Simulation summary

| compound | space group | system | theory | remark | result |
|---|---|---|---|---|---|
| amorphous oxide with a metal composition of In:Ga:Zn = 1:4:1 | - | O atom (of a hydroxyl; neighbours Zn at 2.01 Å (which has 4 O), In at 2.27 Å (5 O), In at 2.62 Å (7 O); H at 0.970 Å; 0.97 Å from the defect) at interstitial H (charge +1; as a hydroxyl; nearest metals Zn at 2.4 Å, In at 2.7 Å, In at 2.8 Å, Zn at 2.9 Å and Ga at 3.2 Å) | LAK with a full core hole on r2SCAN geometries | such values missed their lab check; a learned potential made the glass | defect-induced shift of the same atom's O K-edge onset 1.76 eV; change in oxygen K-edge X-ray absorption centroid energy from that of the same atom without the defect 0.80 eV |
| gaseous InMePh | - | name: methyl(phenyl)indium | binary-encounter-Bethe (BEB) theory on G0W0 levels//ωB97X-D3(BJ) | not checked against measurements | electron energy at the peak of the ionisation cross section 70 eV |
| Ge-substituted InN (P63mc, In-site dopant fraction 6.25%, dopant concentration 2.0×10²¹ cm⁻³) | - | regularly spaced neutral dopants, constrained to the pristine r2SCAN cell, no SO coupling | TASK on r2SCAN geometries | the same calculation in HSE06 missed its lab check | Burstein–Moss shift of the undoped host at the same electron concentration in the rigid-band approximation 2.334 eV; optical effective mass of the undoped host in the rigid-band approximation at the same electron concentration 0.525 m_e; rigid-band unscreened plasma energy of the pristine host at equal electron density 2.30 eV |
| OH-terminated α-cristobalite SiO2(101), 4.9 single SiOH/nm² | - | reaction O-SiHMe2* + O3 → O-SiMe2(OOOH)* (oxidant's insertion; following O-H* + SiH2Me2 → O-SiHMe2* + H2; the grafted Si is bonded to one O of the surface), cell cross-section 1.63 nm² parallel to the surface | transition-state theory on RPBE//r2SCAN+rVV10 | not checked against measurements; one determinant describes ozone poorly | log10 of the rate in s⁻¹ per unoccupied site for gas-phase reactant at 1 Torr crossing the barrier at 100 °C 0.8; log10 of the rate in s⁻¹ per unoccupied site for gas-phase reactant at 1 Torr crossing the barrier at 200 °C 1.1; log10 of the rate in s⁻¹ per unoccupied site for gas-phase reactant at 1 Torr crossing the barrier at 300 °C 1.3; log10 of the rate in s⁻¹ per unoccupied site for gas-phase reactant at 1 Torr crossing the barrier at 400 °C 1.5 |
| ordered Mg0.125Zn0.875Se | F-43m | yttrium at the magnesium position, chemically ordered alloy | HSE06 | this method missed its lab check | most positive thermodynamically stable charge state 1 e; lowest stable charge state 0.00 e |
| glassy HfSiO4 | - | reaction Si-O + CH3OH → Si-OCH3 + H-O of one molecule with one Si-O bond, for cleavage of one typical Si–O bond of length 1.66 Å, Si center bound to 4 O, departing O bound to 1 Si and 2 Hf, angles at O of 100° and 101° to the bond | rev-vdW-DF2 on r2SCAN+rVV10 geometries | barely checked against measurements; a learned potential made the glass; other bonds change too; probably about 0.2 eV too low, to judge by coupled cluster on molecules; the search is unsure in glasses with a metal; the highest of 2 saddles; includes the molecule's move from another atom, where it may react more easily; a higher saddle may lie on the way | activation energy relative to the molecule's lowest-energy state next to the bond 2.01 eV |
| amorphous oxide with a metal composition of In:Ga:Zn = 10:1:1 | - | O atom (bonded to 2 In and 1 Zn at 2.02 to 2.12 Å), non-defective cell, melt-quench realization 6 | HSE06 on r2SCAN geometries | such values missed their lab check; a learned potential made the glass | oxygen-17 quadrupolar coupling C_Q 2.97 MHz |
| Mo3Si(110) surface reaction SiCl2* → SiCl* + Cl* (Si-terminated slab, 14.8 at./nm² of preadsorbed Si) | - | 1.35 nm² of surface per periodic cell | harmonic transition-state theory on rev-vdW-DF2 | this method missed its lab check on clean surfaces' barriers; the layer has a lower arrangement that the search missed | common logarithm of the reaction probability per molecule striking the surface from the gas at 300 °C 0.0 |
| hafnium metal | P63/mmc | Rh substituting for Hf at the I2 intrinsic stacking fault on (0001) | PBEsol on r2SCAN geometries | not checked against measurements; a lower structure may be missing | E_seg at the site nearest the fault plane, negative for binding -0.033 eV; ΔE_seg (most favorable site near the fault, negative = segregation favored) -0.170 eV |
| amorphous Ga-Zn mixed oxide with a molar Ga-to-Zn ratio of 1:1 | - | O atom (bonded to 1 Ga and 3 Zn at 1.94 to 2.05 Å), non-defective cell, melt-quench realization 6 | HSE06 on r2SCAN geometries | such values missed their lab check; a learned potential made the glass | oxygen-17 quadrupolar coupling C_Q 1.63 MHz |
| Mg3CdTe4 | P-43m | interstitial Ru, an ordered alloy | r2SCAN+rVV10 | the spin is unsure; a lower state may be missing | number of unpaired electrons (q = +2) 0.0; number of unpaired electrons (q = +1) 3; number of unpaired electrons (q = 0) 2; number of unpaired electrons (q = -1) 1; Ru site-projected magnetic moment inside the PAW augmentation sphere, defect charge +1 2.27 μ_B; Ru site-projected magnetic moment inside the PAW augmentation sphere, defect charge 0 1.73 μ_B |
| Hf_Si near the HfO2/Si(001) interface | - | lower Si(001)/HfO2 interface (no. 2), 0.4 Å into the amorphous HfO2, site bonded to 2 O + 2 Si | HISS | one site in one model; includes a wider rearrangement of the stack; not converged with the cell's size; the same calculation in HSE06 missed its lab check | Et − Ev (+2/+1), Si 0.01 eV |
| subsurface F interstitial in Ni-terminated δ-Ni2Si(100) | - | b shortest, c longest (b < a < c), F layer of 5.7 nm⁻², 3 per cell, least tightly bound atom in the most stable site at depth ≤ 2.15 Å, with the others still on the surface | BEEF-vdW on rescaled rev-vdW-DF2 geometries | the same calculation in rev-vdW-DF2 missed its lab check on pure metals | energy relative to the adsorbed state F* 2.95 eV |
| wurtzite gallium mononitride | P63mc | arsenic at the nitrogen position paired with cadmium at the gallium position, lowest formation energy configuration for each q | r2SCAN | not checked against measurements | V_rel (q = 0) 23.7 Å³; biaxial strain coefficient of the formation energy, (001) plane, tensile strain positive, charge state q = 0 -398 meV/%; minimum ∂E_form/∂ε over orientations, uniaxial tension along [100] with lateral relaxation, charge state 0 -194 meV/%; strain derivative of the defect formation energy for uniaxial stress along [100] (tensile strain positive), charge state 0, maximum over defect orientations -105 meV/% |
| wurtzite AlN with Ca on 25% of the cation sites and Sn on 25% of the cation sites | - | stress-free, one quasi-random Al24Ca12Sn12N48 cell, uniform polarization reversal through the layered hexagonal structure | r2SCAN+rVV10 | not checked against measurements | energy barrier to polarisation reversal, ΔEb 207.0 meV per formula unit; energy difference between the reversed and initial states at fixed dopant positions -3.4 meV per formula unit; half the switched polarization along c 109.4 μC/cm2 |
| hydroxylated hexagonal La2O3(0001) with a surface OH concentration of 10.0 × 10¹⁴ cm⁻² | - | surface O atom (bonded to H and 2 La, and to Zr of the adsorbate; level with the adsorbate-free surface's top heavy atom) beside the adsorbed product of the step O-H* + O-Zr(NMe2)3* → (O)2Zr(NMe2)2* + HNMe2 (earlier: Zr(NMe2)4 binds at O-H and loses NMe2 as HNMe2), adsorbate coverage of 0.83 per nm² | r2SCAN ΔSCF on r2SCAN+rVV10 geometries | its lab check passed, but had no case like this; one of several forms of this termination; the surface is metastable, as it has a lower form; the substrate's O line converged slowly; the product may have lower forms | initial-state O 1s chemical shift referenced to the substrate signal 1.39 eV |
| LiF surface with (100) orientation | - | reaction Li* + F* + 2 NMe3(g) → Li vacancy + LiF(NMe3)2(g) at a top Li atom (originally bonded to 5 F), simulation cell with a 1.18 nm² cross-section parallel to the surface | HSE06-D3(BJ)//r2SCAN+rVV10 | not checked against measurements | overall energy of reaction per atom etched 2.55 eV |
| zinc blende carborundum | - | copper at the silicon position, 3C polytype, charge -1, spin 1, about C3v symmetry, nucleus: Cu with 4 C at 1.99 to 2.02 Å, part of the defect and with the most spin | HSE06 | transition-metal guests' couplings missed their lab check; much of the isotropic part may be the PAW potential's error; the orbital term is left out, and may be large | isotropic ⁶³Cu HFCC -148 MHz |
| Si0.5Ge0.5(100)(2×1) with two H per dimer (one on each atom) | - | etch step (*Ge)(*GeH)(*Si)SiH + F2(g) → (*Ge)(*GeH)SiHF + *SiF (F2 breaking the Si-Si back bond), Si site with initial bond lengths Si–H 1.49 Å, Si–Si 2.36 Å, Si–Ge 2.40 and 2.45 Å, cleavage of the 2.36 Å bond, 1.22 nm² surface cell | r2SCAN+rVV10 | one random arrangement of the alloy | shorter of the two new Si-F bond lengths in the product 1.60 Å; Si-F bond length formed in the reaction, product geometry, longer of two 1.63 Å |
| w-Ga0.67Sc0.33N(0001) capacitor (Ir(111) electrodes, shorted, V = 0) | - | MFM stack with abrupt interfaces, single-domain FE of 8 cation layers, lower-fraction cation in ordered zigzag chains, FCC iridium strained to the FE lattice | r2SCAN+rVV10 | the same calculation in HSE06 missed its lab check | n-type Schottky barrier with polarisation pointing away from the interface 1.78 eV; conduction-band offset from the electrode Fermi level (P toward the interface) 2.28 eV; p-type Schottky barrier with polarisation pointing away from the interface 1.71 eV; p-type SBH (polarization into the interface) 1.22 eV |
| adsorbate-free W(110) | - | one impact of a neutral 50 eV Ar atom, 75° off normal, 0 K slab, initial line of flight 1.83 and 1.43 Å from two W atoms of the top layer, depth z positive into the slab from the outermost host atom | r2SCAN molecular dynamics | one trajectory, not a mean | E_kin of the slab at 153.4 fs 0.18 eV; E_kin of the slab at 199.2 fs 0.30 eV |
| amorphous In-Ga-Zn oxide (In:Ga:Zn = 2:1:2) | - | H atom (neighbours Zn at 1.62 Å (which has 3 O), In at 2.04 Å (5 O), In at 2.29 Å (3 O); nearest O at 2.62 and 2.84 Å) at an O vacancy holding one H (charge -1; as H on metal; the missing O was bonded to 3 In and 1 Zn; nearest metals In at 1.8 Å, In at 2.2 Å, Zn at 2.2 Å, In at 2.3 Å and Zn at 3.7 Å) | r2SCAN | such values missed their lab check, which had only other elements; a learned potential made the glass; it may ionize in a larger cell; metals trap two of the electrons, and in HSE06 such forms are almost never as stable as charge +1 | ²H NMR quadrupolar coupling parameter C_Q 0.047 MHz; quadrupolar asymmetry parameter ηQ 0.75 |
| hydroxylated monoclinic HfO2(-111), with 2.3 terminal OH and 2.3 bridging OH per nm² | - | band of the torsion of OH bonded to Hf (mixed with the motion of the slab's own bonds; one mode per cell) at the reacting site before the step O-H* + RuCp2 → O-Ru(C5H5)* + CpH, 1.3 nm² cell | rev-vdW-DF2 | such values missed their lab check in r2SCAN+rVV10; less sure, as it couples to atoms that were held | harmonic wavenumber 536 cm-1 |
| clean (101) facet of anatase-phase TiO2 | - | ordered monolayer of the phosphonic acid C6H6F9O3P (R-PO(OH)2 → RPO3H* + H*, R = 1H,1H,2H,2H-perfluorohexyl, H* on a surface anion), surface density 3.45 molecules per nm², 2 in each cell | r2SCAN+rVV10 on rev-vdW-DF2 geometries | not checked against measurements | energy change per molecule on reaction of the gas with the uncoated surface (negative if energy is released) -2.89 eV |
| zinc blende indium monophosphide | - | indium on the phosphorus site, lowest formation energy configuration for each q | HSE06 | - | Ω_rel for q = +1 with EF at the valence-band maximum 21.0 Å³; relaxation volume ΔV_rel of the +1 charge state, Fermi energy at the conduction band edge 35.1 Å³; slope of defect formation energy vs. (001) biaxial tensile strain, charge state +1, Fermi level at VBM -84 meV/%; dE_f/dε (uniaxial stress ∥ [110], tensile ε > 0, q = +1, EF = E_VBM) -42 meV/% |
| reaction Cu(P(CH3)3)(acac)* → Cu(CH3C(O)CHC(CH2)O)(P(CH3)3)* + H* on Al-terminated θ-CuAl2(001) precovered with 21.9 Cu per nm² | - | 1.83 nm² cell, acac: acetylacetonate | optB88-vdW//rev-vdW-DF2 | the same calculation in rev-vdW-DF2 missed its lab check on clean surfaces' barriers; the surface itself rearranges; counts from the reactant's rearranged layer; the top may be too high, as its layer is in a higher form than the reactant's; the layer is metastable | transition-state energy referenced to the vapor-phase reactant -1.86 eV |
| monoclinic gallium sesquioxide | - | calcium at the gallium position paired with chlorine at the oxygen position, charge +2, spin 1, on the Ga site with 4 O at a mean 1.84 Å and the O site with 3 Ga at a mean 1.91 Å, about C1 symmetry, nucleus: Ga with 4 O at 1.81 to 1.89 Å, 1.89 Å from the atom with the most spin | DD-PBE0 on HSE06 geometries | - | ⁶⁹Ga quadrupole coupling constant 35.4 MHz; net unpaired spin inside the atomic Voronoi polyhedron -0.005 electrons |
| a single Co adatom on two layers of pseudomorphic Al on Ru(0001) | - | - | transition-state theory on r2SCAN+rVV10 | not checked against measurements; the adatom is metastable, as it's lower once it enters or rearranges the surface; the added element's arrangement is assumed; only a scale, as the barrier is under 3 kT | rate constant k_hop(400 °C) per path, easiest direction 2e+11 s⁻¹ |
| m-Hf0.5Zr0.5O2 (-111) slab in vacuum (P21/c, 6 cation layers) | - | alternating Hf and Zr planes, bare slab, 1 Zn replacing Hf plus 1 O vacancy per 44 Å² in-plane cell, dopants in the topmost cation layer | r2SCAN+rVV10 | not checked against measurements | doping energy with wurtzite ZnO as Zn reservoir and monoclinic HfO2 as product phase 0.357 eV per Zn; ΔE_vac(doped) − ΔE_vac(undoped) with ΔE_vac taken as dopant-side face minus far face 0.11 eV |
| BH2⁻ + NiPr2 channel of dissociative attachment to BH2(NiPr2) in the gas phase | - | - | CCSD(T)//ωB97X-D3(BJ) | not checked against measurements; a ground state's spin is unsure | 0 K thermochemical threshold energy 5.33 eV |
| reaction MoCp(CO)2(NO)* → MoCp(CO)(NO)* + CO* on Mo(321) precovered with 10.8 O per nm² | - | 1.67 nm² of surface per periodic cell | harmonic transition-state theory on r2SCAN+rVV10//rev-vdW-DF2 | the same calculation in rev-vdW-DF2 missed its lab check on clean surfaces' barriers; may be too fast, as any rise to the separated fragments isn't counted | log₁₀ of the forward rate constant kf (s⁻¹) at 200 °C 3.0; log₁₀ of the forward rate constant kf (s⁻¹) at 300 °C 4.7; log₁₀ of the forward rate constant kf (s⁻¹) at 400 °C 5.9; decadic logarithm of the reactive sticking coefficient at 300 °C in the absence of blocking by the layer 0.0 |
| otherwise H-covered AlN(0001) | - | reaction GaCl(g) + NH2* → NH(GaHCl)* (insertion in a surface bond) at a surface Al atom, H on three top atoms in four, a neighbouring Al bears H, 1.00 nm² cell | ωB97M-V//r2SCAN+rVV10 | not checked against measurements; a lower path may exist; other bonds change too; the surface rearranged as it relaxed | activation energy for the back reaction 2.33 eV |